DFT results

| Formula | Symmetry | System | Method | Longest distance from Ge to its first shell of neighbours [Å] | Mean transverse strain [%] |
|---|---|---|---|---|---|
| Si2CGe | Cm | +1.2% [100] uniaxial strain | DFT (PBEsol) | 2.448 | -0.431 |
| Co2SiGe | Pmc21 | +1.6% uniaxial strain along [100] | DFT (PBE) | 2.689 | -0.515 |